Simulation summary

## Y$_{2}$In$_{3}$ (space group #43), Ga substituting for In (Ga$_{\mathrm{In}}$) (11-fold site), 1 in 18
r2SCAN results
substitution energy: 0.0 eV

## Ir$_{2}$Co$_{2}$PtAl$_{5}$ (space group #2), Pb substituting for Al (Pb$_{\mathrm{Al}}$) (next to 6 Al, 3 Co, 4 Ir and 1 Pt), 1 in 15
PBEsol results
substitution energy: 3.9 eV

## KCN6O2 (space group P-1), P substituting for C, 1 in 4
HSE06 results
substitution energy: 1.8 eV

## Ti$_{2}$MnIr$_{2}$NiAl$_{2}$ (space group #115), Au substituting for Ir (Au$_{\mathrm{Ir}}$) (site 1 of 2), 1 in 8
HSE06 results
substitution energy: 1.9 eV

## Fe$_{12}$PtPd$_{3}$ (space group #229), Cu substituting for Pd (Cu$_{\mathrm{Pd}}$), 1 in 6
PET-OMat-S (machine-learned potential) results
substitution energy: 0.3 eV

## Zn2CsBO3Cl2 (space group No. 155), F incorporated on the O sublattice, on 1 of 12 sublattice sites
r2SCAN results
substitution energy: 2.4 eV

## B20 nickel monosilicide (space group #198), Hf substituting for Ni (Hf$_{\mathrm{Ni}}$), 1 in 16
LDA results
remark: doubtful: it includes the strain energy of another functional's geometry
substitution energy: 0.8 eV

## Mn$_{3}$Fe$_{4}$ (space group #146), Pt substituting for Fe (Pt$_{\mathrm{Fe}}$) (site 2 of 2), 1 in 20
PBEsol results
remark: doubtful: two programs disagree under PBEsol
substitution energy: -0.1 eV

## Hf$_{2}$TaNbC$_{4}$ (space group #139), Cl substituting for C (Cl$_{\mathrm{C}}$) (next to 4 Hf, 1 Nb and 1 Ta), 1 in 16
rev-vdW-DF2 results
remark: doubtful: it includes the strain energy of another functional's geometry
substitution energy: 1.8 eV

## SrRuCoAs$_{2}$ (space group #119), K substituting for Sr (K$_{\mathrm{Sr}}$), 1 in 5
PBEsol results
substitution energy: 1.3 eV

## BaAg3Te3 (space group R-3), I substituting for Te, 1 in 12
MACE-MPA-0 (machine-learned potential) results
substitution energy: -1.3 eV

## Sr$_{2}$Cu$_{4}$GeAs$_{3}$ (space group #21), Ca substituting for Sr (Ca$_{\mathrm{Sr}}$), 1 in 6
r2SCAN results
substitution energy: 0.2 eV

## Sc$_{3}$Cu$_{2}$Zn (space group #123), Al substituting for Zn (Al$_{\mathrm{Zn}}$), 1 in 4
PET-OMat-S (machine-learned potential) results
substitution energy: -0.1 eV

## CsHg$_{2}$InSe$_{4}$ (space group #23), As substituting for Se (As$_{\mathrm{Se}}$), 1 in 16
LDA results
remark: doubtful: it includes the strain energy of another functional's geometry
substitution energy: 1.8 eV

## K3NaCu2P2 (space group Pm), Cs substituting for K (site 2 of 3), 1 in 12
r2SCAN results
substitution energy: 0.5 eV

## PdCuAl$_{2}$ (space group #225), Ni substituting for Pd (Ni$_{\mathrm{Pd}}$), 1 in 8
WC results
remark: doubtful: it includes the strain energy of another functional's geometry
substitution energy: 0.5 eV

## Pd$_{2}$Ag$_{7}$ (space group #162), In substituting for Ag (In$_{\mathrm{Ag}}$) (next to 10 Ag and 2 Pd), 1 in 21
PET-OMat-S (machine-learned potential) results
substitution energy: -0.4 eV

## Ba$_{3}$ScSn$_{2}$O$_{9}$ (space group #164), C substituting for O (C$_{\mathrm{O}}$) (next to 2 Sn), 1 in 18
SevenNet-0 (machine-learned potential) results
substitution energy: 6.5 eV

## La$_{2}$Pd$_{6}$B (space group #166), P substituting for B (P$_{\mathrm{B}}$), 1 in 4
PET-OMat-S (machine-learned potential) results
substitution energy: -1.1 eV

## Cd$_{4}$Zn$_{3}$SeTe$_{6}$ (space group #160), Sb substituting for Te (Sb$_{\mathrm{Te}}$) (site 3 of 6), 1 in 18
r2SCAN results
substitution energy: 1.7 eV

## Hf$_{3}$GaN$_{2}$ (space group #194), S substituting for N (S$_{\mathrm{N}}$), 1 in 16
r2SCAN+SOC results
remark: doubtful: it includes the strain energy of another functional's geometry
substitution energy: 2.4 eV

## Ti$_{4}$Co$_{7}$Ge$_{6}$ (space group #229), W substituting for Ge (W$_{\mathrm{Ge}}$), 1 in 12
r2SCAN results
substitution energy: 1.5 eV

## Pd$_{5}$AgSi (space group #123), Pb substituting for Ag (Pb$_{\mathrm{Ag}}$), 1 in 4
MS1 results
remark: doubtful: it includes the strain energy of another functional's geometry
substitution energy: -1.1 eV

## Ag$_{5}$Cu$_{2}$ (space group #166), In substituting for Ag (In$_{\mathrm{Ag}}$) (site 1 of 3), 1 in 20
r2SCAN results
remark: doubtful
substitution energy: -0.2 eV